Computed values

r2SCAN, harmonic run on In4Pd2Sc (space group P4/mmm), element: Pd, at: M finished: one-dimensional root-mean-square displacement of palladium at 0 K from r2SCAN = 0.0437 Å, one-dimensional root-mean-square displacement of palladium at 298 K from r2SCAN = 0.112 Å